First-principles data

Crystal; Symmetry; System; Functional; Remark; Result
WC; P-6m2; Bi migration by the vacancy mechanism, on C's site, paired with a vacancy of C; DFT (r2SCAN); not checked against measurements; solute–vacancy binding energy (positive = attractive) 0.36 eV
TiN(111)–Hf₀.₅Zr₀.₅O₂–TiN(111) sandwich structure with Hf₀.₅Zr₀.₅O₂ in the orthorhombic phase; -; "added N atom (bonded to 3 Ti at 2.13 to 2.17 Å and 2 Zr at 2.17 to 2.27 Å; 1.4 Å outside the electrode's outer plane that the polarization points towards) at interstitial N (1.4 Å outside the electrode's outer plane that the polarization points towards) in a stack"; DFT (r2SCAN); "one small model of the interface; the stack's own moments are left out"; N Bader charge (ground state) -1.83 e
alpha-aluminum oxide; -; Ge_{Al}–V_{O} complex, total magnetic moment 0 μB for q = -1 and 1 μB for q = -2; DD-r2SCAN; "a lower electronic state was found; one vibration describes it poorly; such values missed their lab check"; "mean number of phonons emitted (Huang–Rhys factor) on relaxing in charge state -1 from the charge -2 geometry 44; 1D effective phonon energy ħΩ, charge -1, -1/-2 CCD 26 meV; mean number of phonons emitted (Huang–Rhys factor) on relaxing in charge state -2 from the charge -1 geometry 78; 1D effective phonon energy ħΩ, charge -2, -1/-2 CCD 27 meV"
amorphous In-Ga-Zn oxide (In:Ga:Zn = 1:3:2); -; "Zn atom (with a share of the trapped electrons; neighbours O at 1.94, 1.98 and 2.09 Å; nearest metal In at 2.59 Å; 1.91 Å from the defect) at an O vacancy (charge 0; the missing O was bonded to 2 In, 1 Ga and 1 Zn; nearest metals In at 1.8 Å, Zn at 1.9 Å, In at 2.3 Å, Zn at 3.2 Å and Ga at 3.2 Å)"; LAK on r2SCAN geometries; "such values missed their lab check; a learned potential made the glass; includes a lasting rearrangement of the glass"; "⁶⁷Zn quadrupole coupling constant (C_Q) 19.2 MHz; asymmetry η_Q of the quadrupole coupling tensor 0.30"
MgO (magnesium oxide); -; Li_{Mg}–N_{O} complex, charge +1, spin 1/2, about C1 symmetry, nucleus: O with 5 Mg at 2.02 to 2.07 Å and 1 Li at 2.30 Å, 2.73 Å from the atom with the most spin; hybrid DFT (HSE06); this charge is never the stable one; integrated p spin density inside the atomic PAW sphere 0.020 electrons
hydrolytic Si–N scission by the acid H₃O⁺(aq) in a Si(NH₂)₂(OH)-NHSiH₃ cluster representing silicon nitride; -; 4 extra explicit H2O, [etchant] = 1 M, associative pathway; ωB97M-V/SMD//B3LYP-D4; this method missed its lab check; "G_rel of the reactant complex (RC) at 25 °C, with the infinitely separated reactants set to zero -21.6 kJ/mol; relative Gibbs energy of TS1 (Si-O formation, 25 °C, separated reactants taken as zero) -4.3 kJ/mol; ΔG of the first intermediate (adduct) vs. separated reactants at 25 °C -21.6 kJ/mol; relative free energy at 25 °C of the adduct formed as the second intermediate, with the sum of the isolated reactants set to zero -7.6 kJ/mol; relative Gibbs energy of intermediate 3 (adduct, 25 °C, separated reactants = 0) -68.3 kJ/mol; Gibbs energy change from the isolated reactants to the fourth transition state (silicon–oxygen bond formation) at 25 °C -18.8 kJ/mol"
isolated Cu adatom on Zn(0001) at an A step (square microfacet); -; -; DFT-PBEsol; the adatom is metastable, as it's lower once it enters or rearranges the surface; total-energy difference, adatom at the base of the step minus adatom on the terrace -1.120 eV
TS of the protolysis RuClF₄(g) + HCl(g) → RuCl₂F₃(g) + HF(g); -; quartet spin surface; ωB97X-D3(BJ); -; "forming H–F bond length 1.29 Å; MBO of the forming H–F bond 0.29"
ScAl; Pm-3m; Sn migration by the vacancy mechanism, on Al's site, paired with a vacancy of Al; RPBE on r2SCAN geometries; "the same calculation in r2SCAN missed its lab check; the whole cell distorts, so it may depend on the cell's size; an upper bound"; activation energy of diffusion at a fixed vacancy concentration 2.20 eV
IrCl(CO)₃ + CH₃ → Ir(CO)₃ + CH₃Cl (abstraction, gas phase); -; -; PW6B95-D3(BJ)//ωB97X-D3(BJ); "the same calculation in ωB97M-V missed its lab check on transition metals' reaction enthalpies; strong spin-orbit coupling is left out"; ΔH_rxn at 298 K 28.3 kJ/mol
periodic anatase TiO₂/GeO₂ (100) heterostructure; -; 2 and 1 cation planes in turn, stress-free, space group Imma, the ideal anatase cell's axes; DFT-PBEsol; the same calculation in PBEsol on the r2SCAN+rVV10 structure missed its lab check; "aa component of the electronic dielectric tensor 5.79; electronic dielectric constant ε_∞ along b 5.76; high-frequency dielectric constant along c 5.54"
clean Cu(111) surface; -; "N atom (in a molecule with no bond to the surface; bonded to H and 2 C) of intact adsorbed pyrrole, adsorbed at a surface density of 1.14 × 10¹⁴ per cm²"; r2SCAN on r2SCAN+rVV10 geometries; a charge-transfer final state, so the main line may lie higher; "N Bader charge (core-hole state, incl. hole charge) -1.31 e; adsorbate's uptake of Bader electrons in response to core ionisation (overstates the charge transfer) 0.55"
Mo3Si; Pm-3n; added Mo atom, having taken the site of one Si, which it pushed off; PBEsol + dilute-defect thermodynamics; not checked against measurements; E_f,eff (low T, stoichiometric composition) 7.90 eV
one Se atom on free-standing graphene with a trivacancy; -; transition-state structure for through-plane transport; r2SCAN+rVV10; "bonds of the sheet break open; within the noise"; 3rd highest harmonic frequency of the guest with the sheet frozen, imaginary given as negative -92 cm⁻¹
Ti(CH₃)Cl₃* → Ti(CH₂)Cl₃* + H* over Al-terminated Al₃Ti(110) in the presence of 7.1 CH₃ per nm²; -; simulation cell of 1.4 nm² in the surface plane; rev-vdW-DF2; "this method missed its lab check on clean surfaces' barriers; an adsorbed state may be short-lived; the layer has a lower arrangement that the search missed; the layer rearranges into a higher form than its reference, and a lower one may exist; the search may have missed a lower arrangement of the layer; the layer is metastable; a lower path may have been missed"; forward activation barrier from the adsorbed reactant 1.95 eV
bare GaP(110); -; "etch step *GaCl2 + HCl(g) → *GaCl2-Cl + H (on 1 P), where Cl is shared with Ga (HCl splitting its H-Cl bond; once the site has reacted with 2 HCl), 1.25 nm² cell"; rev-vdW-DF2//r2SCAN+rVV10; not checked against measurements; "activation barrier from an intermediate 1.16 eV; apparent activation barrier relative to the separated reactants -0.17 eV; E_a,rev (from an intermediate) 1.55 eV"